{"formula": "silver bismuth oxide (AgBiO2)", "sg": "C2/c", "case": "in the NaBiO2 lattice", "xc": "DFT-PBE", "calculated smallest direct gap [eV]": 0.791}
{"formula": "AgCu5Sn2", "sg": "Pm", "case": "-1.5% uniaxial strain along [100]", "xc": "DFT (LDA)", "density of states within about 0.2 eV of the Fermi level [states/eV per atom]": 0.255, "energy relative to the unstrained cell [meV/atom]": 0.558, "uniaxial stress, positive in tension [GPa]": -0.870}
{"formula": "HfN", "sg": "Fm-3m", "case": "on the lattice of TiN", "xc": "DFT-PBEsol", "elastic constant C44 [GPa]": 145.5, "Poisson's ratio (Hill average)": 0.312, "longitudinal speed of sound in a polycrystal [km/s]": 7.633, "transverse speed of sound in a polycrystal [km/s]": 3.988, "elastic Debye temperature [K]": 631.6, "measured": "unstrained HfN (NaCl type, Fm-3m): Debye temperature 291 K (298 K, diffraction, X-ray Debye-Waller factors); unstrained HfN (cubic, Fm-3m): Poisson's ratio 0.25"}
{"formula": "L12-ordered FeAu3", "xc": "WC", "remark": "not the ground state", "volume [Å³ per atom]": 16.2}
{"formula": "intermetallic Mn2IrCo", "sg": "C2/m", "case": "at a pressure of 7.5 GPa", "xc": "WC", "remark": "not the ground state", "density of states within about 0.2 eV of the Fermi level [states/eV per atom]": 1.457, "mean Fermi velocity [10⁵ m/s]": 2.864, "largest spin moment on one atom [μB]": 0.000}
{"formula": "In5PSb4", "sg": "R3m", "xc": "PET-OMAD-S (machine-learned potential)", "formation energy [eV per atom]": -0.07}
{"formula": "intermetallic Li2Sn", "sg": "Fm-3m", "case": "in the Mg2Sn lattice", "xc": "DFT-r2SCAN", "density of states within about 0.2 eV of the Fermi level [states/eV per atom]": 0.697, "mean Fermi velocity [10⁵ m/s]": 6.224}
{"formula": "TaW3S8", "sg": "P-6m2", "xc": "PBE+D3(BJ)", "volume [Å³ per atom]": 17.7}